{"formula": "a single H adatom on monolayer 1T-SnS2", "xc": "r2SCAN+rVV10", "remark": "may depend on the cell and k-mesh", "adatom–S bond length (shortest) at the lowest-barrier diffusion transition state [Å]": 1.67, "adatom height at the transition state of the easiest hop, relative to the clean surface's outermost atom [Å]": 0.37, "net atomic charge from Bader analysis at the saddle of the easiest hop [e]": 0.19, "magnitude of the adatom's Hirshfeld spin moment at the transition state of the lowest-barrier hop [μB]": 0.02}